Simulation summary

Task: estimate the LDA result for RuTlF$_{6}$ (space group R$\bar{3}$m, #166).
Answer: electron effective mass 1.70 m_0

Task: estimate the MS-PBEl result for a two-dimensional crystal of La$_{2}$SeF$_{2}$Cl$_{2}$ (space group R$\bar{3}$m, #166) (1 monolayer).
Answer: electron effective mass 0.83 m_0